First-principles data

AM05 run on SiSO (I212121) (remark: doubtful: it includes the strain energy of another functional's geometry) finished: alloy formation enthalpy from the I-42d parent compounds SiS2 and SiO2 = 100.1 meV per atom